First-principles data

* Rb2PaMoO6 in I4/mmm: r2SCAN formation energy -2.70 eV per atom
* Li3Au3In2 in R3m: r2SCAN formation energy -0.49 eV per atom
* CdV₂O(PO₄)₂ in Pnma: r²SCAN+U formation energy -2.44 eV per atom
* Fe₄Co₃ in R3̄m: r2SCAN formation energy -0.17 eV per atom
* Ca₂Sn₂Se₅ in Cmc2₁: r²SCAN+rVV10 formation energy -1.20 eV per atom
* C₁₄H₁₁Br₂N₃O₂ in P1̄: r²SCAN+rVV10 formation energy -0.02 eV per atom
* K₂HgGeO₄ in I4̄: r2SCAN formation energy -1.52 eV per atom
* LuTiSi in P4/nmm: r2SCAN formation energy -0.73 eV per atom